α-Ge, Al–B defect pair (Al(Ge)–B(Ge))
functional: HSE06
remark: shallow levels aren't counted
only thermodynamically stable charge state: -2 e